{"formula": "bare Al(111)", "case": "band of the antisymmetric deformation of CH3 bonded to N (4 modes per cell) at the reacting site after the step SiMe3(NMe2) → SiMe3* + NMe2*, 1.1 nm² cell", "xc": "r2SCAN+rVV10", "remark": "such values missed their lab check in r2SCAN+rVV10; the product may have lower forms", "harmonic wavenumber (intensity-weighted mean) [cm-1]": 1480, "harmonic wavenumber with D in place of H [cm-1]": 1061}
{"formula": "uncovered (111) face of iridium", "case": "band of the bend of IrH bonded to 9 Ir (the lower in wavenumber of 2 such; one mode per cell) at the reacting site after the step GeH4 → GeH3* + H*, cell area 1.0 nm²", "xc": "r2SCAN+rVV10", "remark": "such values missed their lab check in r2SCAN+rVV10; the product may have lower forms", "harmonic wavenumber [cm-1]": 400, "harmonic wavenumber with D in place of H [cm-1]": 284}
{"formula": "amorphous HfO2 with 6.7 OH/nm²", "case": "band of the antisymmetric Hf-O stretch of OH bonded to two Hf (the lower in wavenumber of 2 such; one mode per cell) at the reacting site before the step O-HfCl3* + H2O → O-HfCl2(OH)* + HCl (earlier: HfCl4 binds at O-H and loses Cl as HCl), cell area 1.2 nm²", "xc": "r2SCAN+rVV10", "remark": "such values missed their lab check in r2SCAN+rVV10; one small patch, and a learned potential made the glass", "harmonic wavenumber [cm-1]": 514}
{"formula": "amorphous InGaZnO4 with 6.9 OH/nm²", "case": "band of the bend of OH bonded to Ga (one mode per cell) at the reacting site after the step O-H* + O-AlCl2* → (O)2AlCl* + HCl (earlier: AlCl3 monomer binds at O-H and loses Cl as HCl), cell area 1.2 nm²", "xc": "DFT (PBEsol)", "remark": "such values missed their lab check in r2SCAN+rVV10; one small patch, and a learned potential made the glass; other bonds also changed, which the equation doesn't show; the product may have lower forms", "harmonic wavenumber [cm-1]": 825}